Calculated properties

PET-OMat-S (machine-learned potential) gives the Ru-Al-Co compound RuAl₃Co₂ [P3m1] a shear modulus (Hill average) of 59.50 GPa, a Young's modulus (Hill average) of 154.5 GPa, an elastic constant C11 of 206.1 GPa, an elastic constant C12 of 93.29 GPa, an elastic constant C13 of 87.84 GPa and an elastic constant C33 of 201.0 GPa. r²SCAN predicts that P₄SSc₅ [I4/mmm] (at 3 gigapascals) has a volume of 18 Å³ per atom.